Calculations on Pd3PtBi2 (space group Immm) with r²SCAN yield a ħω_p of 4.20 eV, an RMS Fermi velocity of 4.67 ×10⁵ m/s, a figure of merit ρ_0λ of 14.8 ×10⁻¹⁶ Ω m², a minimum plasma frequency of 3.78 eV, a Drude plasma energy (maximum over directions) of 4.82 eV and a figure of merit ρλ along the optimal transport axis of 10.9 ×10⁻¹⁶ Ω m².
Calculations on babingtonite (Ca2Fe2Si5O14(OH)) with r2SCAN+U yield a B/G ratio of 1.87, a longitudinal sound velocity v_L of 7.16 km/s, a transverse sound velocity of 4.00 km/s, an average sound velocity of 4.46 km/s, a Θ_D of 592 K and a κ_min of 1.7 W m⁻¹ K⁻¹.
With r²SCAN, we obtain for Cu2Au3Zn (space group Cmmm, no. 65) a volume-specific absorption cross-section σ_abs/V of a small sphere in H₂O (400–700 nm) of 31 μm²/μm³ and a volume-specific absorption cross-section σ_abs/V of a small sphere in H₂O (700–1350 nm) of 0.66 μm²/μm³.
With r²SCAN, we obtain for BaRuZn2Ge (space group P4/mmm, no. 123) a mean atoms-in-molecules (AIM) basin volume for Ba of 27.1 Å³, a mean atoms-in-molecules (AIM) basin volume for Ru of 21.7 Å³, a mean atoms-in-molecules (AIM) basin volume for Zn of 20.2 Å³ and a mean atoms-in-molecules (AIM) basin volume for Ge of 24.5 Å³.
With r²SCAN, we obtain for MgCuSn2P4 (space group I-4) a formation energy of -0.19 eV per atom.
With r2SCAN+rVV10, we obtain for ordered In1.75Ga0.25Bi (space group C2/m, no. 12) an average In Bader charge of 0.21 e, an average Ga Bader charge of -0.07 e and an average Bi Bader charge of -0.36 e.
Calculations on CHN5O3 (space group Cc, no. 9) with r2SCAN+rVV10 yield a computed bandgap of 3.42 eV.
With r²SCAN, we obtain for Cu2SnS2 (space group Pm, no. 6) an electron effective mass of 0.40 m_0.
Calculations on LaY4As5 (space group C2/m, no. 12) with r2SCAN+rVV10 yield an As 4p orbital occupancy per atom of 4.0 and a centre of gravity of the occupied As 4p states with respect to the Fermi energy of -2.12 eV.
Calculations on Y3RhPd2 (space group P4/mmm, no. 123) with r²SCAN yield a modulus of elasticity in shear of 31.2 GPa, a Young's modulus of elasticity of 85.0 GPa, a lateral contraction ratio ν of 0.36, a ρ_calc of 7.71 g/cm3, a bulk modulus (K) of 102 GPa and a universal anisotropy index (5G_V/G_R + K_V/K_R − 6) of 0.18.
Calculations on Ca2MgAg3Sn4 (space group P-4m2, no. 115) with r²SCAN yield a volume-specific absorption cross-section σ_abs/V of a small sphere in H₂O (400–700 nm) of 17 μm²/μm³ and a volume-specific absorption cross-section σ_abs/V of a small sphere in H₂O (700–1350 nm) of 5.4 μm²/μm³.
With r2SCAN+rVV10, we obtain for C10H7O5W (space group P-1, no. 2) an electron effective mass m_n* (density of states) of 8.7 m_0, a 300 K effective density of conduction-band states N_C of 6.4e+20 cm^-3, a gap to the next-higher conduction band of 0.91 eV, an effective hole mass of 4.0 m_0, a valence-band density-of-states effective mass of 6.9 m_0 and a valence band effective density of states N_v at 300 K of 4.5e+20 cm^-3.